Simulation summary

SrIrAl$_{3}$ (Imma) was studied in DFT-r2SCAN, where its reflectance (450 nm) equals 48 %, its reflectance (550 nm) equals 46 %, its reflectance (633 nm) equals 49 % and its reflectance (650 nm) equals 49 %. Within DFT-r2SCAN, MnPtZn$_{2}$ (Fm-3m) is found to have a reflectance (450 nm) of 37 %, a reflectance (550 nm) of 48 %, a reflectance (633 nm) of 54 % and a reflectance (650 nm) of 55 %. Nb$_{12}$Bi$_{3}$Sb (Pmmm) was studied in DFT-r2SCAN, where its reflectance (450 nm) equals 55 %, its reflectance (550 nm) equals 59 %, its reflectance (633 nm) equals 57 % and its reflectance (650 nm) equals 57 %. HfTa$_{2}$Si$_{2}$ (P4/mbm) was studied in DFT-r2SCAN, where its reflectance (450 nm) equals 48 %, its reflectance (550 nm) equals 53 %, its reflectance (633 nm) equals 55 % and its reflectance (650 nm) equals 55 %. Sc$_{3}$AgZn$_{8}$ (R3m) was studied in DFT-r2SCAN, where its reflectance (450 nm) equals 52 %, its reflectance (550 nm) equals 57 %, its reflectance (633 nm) equals 65 % and its reflectance (650 nm) equals 66 %. Within DFT-r2SCAN, IrPt$_{4}$ (I4/m) is found to have a reflectance (450 nm) of 75 %, a reflectance (550 nm) of 77 %, a reflectance (633 nm) of 79 % and a reflectance (650 nm) of 80 %. Ba2Zn6Sn3 (P-62m) was studied in DFT-r2SCAN, where its reflectance (450 nm) equals 58 %, its reflectance (550 nm) equals 57 %, its reflectance (633 nm) equals 54 % and its reflectance (650 nm) equals 53 %. Zr$_{7}$Te (Fm-3m) was studied in DFT-r2SCAN, where its reflectance (450 nm) equals 57 %, its reflectance (550 nm) equals 54 %, its reflectance (633 nm) equals 57 % and its reflectance (650 nm) equals 58 %. Within DFT-r2SCAN, Ir$_{2}$MoGa (P4/mmm) is found to have a reflectance (450 nm) of 54 %, a reflectance (550 nm) of 64 %, a reflectance (633 nm) of 63 % and a reflectance (650 nm) of 61 %. Ta5Mo3 (C2/m) was studied in DFT-r2SCAN, where its reflectance (450 nm) equals 53 %, its reflectance (550 nm) equals 54 %, its reflectance (633 nm) equals 56 % and its reflectance (650 nm) equals 57 %. Within r2SCAN+rVV10, Y$_{5}$BiSe$_{4}$ (C2/m) is found to have a reflectance (450 nm) of 23 %, a reflectance (550 nm) of 19 %, a reflectance (633 nm) of 30 % and a reflectance (650 nm) of 34 %. Ti$_{5}$Mn$_{4}$Ag (P4/mmm) was studied in DFT-r2SCAN, where its reflectance (450 nm) equals 50 %, its reflectance (550 nm) equals 53 %, its reflectance (633 nm) equals 51 % and its reflectance (650 nm) equals 51 %.